According to RPBE, Al substituting for Ni at the coincidence interface of NiAl(110) with N-terminated wurtzite AlN(000-1) (one antisite atom per 0.93 nm², matched at 8:11 surface cells, rotated by 12.4°, AlN strained by 3.7% and -2.7%) (remark: not checked against measurements; an idealized interface, with no sites tried inside the AlN) has an impurity segregation energy at the most favourable site with respect to a substitutional lattice site in bulk NiAl (negative = exothermic) of -2.01 eV.